Computed values

With PET-OMAD-S (machine-learned potential), we obtain for InAl2P3 (P3m1) (-2.4% equibiaxial strain in (0001)) a volume of 21 Å³/atom. Calculations on InAl3PAs3 (Cm) with DFT-PBEsol yield a volume of 23 Å³/atom.